Calculated properties

AgCl4 (C2/m) was studied in r²SCAN+D3(BJ) (remark: doubtful), where its density of states within about 0.2 eV of the Fermi energy equals 0.600 states/eV per atom.
Within TM, Ba1 Mn1 O6 Sr1 V1 (F-43m) (remark: doubtful) is found to have a density of states within about 0.2 eV of the Fermi energy of 0.235 states/eV per atom, a spin polarisation in the vicinity of the Fermi level of -78.33 % and a maximum site-projected spin moment of 2.319 μB.
Within TM, MoSi2-type Cr2Al ([001] axis strained by +1.5%, remaining dimensions unchanged) is found to have a density of states within about 0.2 eV of the Fermi energy of 0.832 states/eV per atom, an average Fermi velocity of 2.837 10⁵ m/s, an elastic strain energy of 2.561 meV per atom and a tension-positive uniaxial stress of 4.458 GPa.
WAu5 (P-62m) was studied in v2-sregTM, where its density of states within about 0.2 eV of the Fermi energy equals 0.602 states/eV per atom.